* bare Cu(111) slab, tetrakis(dimethylamido)hafnium adsorbed on a full inhibitor layer of thiophene (bound by thiophene → C4H3S* + ½ H2; 4.7 per nm²), supercell area of 1.48 nm²: optB88-vdW//r²SCAN+rVV10 (remark: not checked against measurements) E_ads of the molecule (negative = bound) -0.72 eV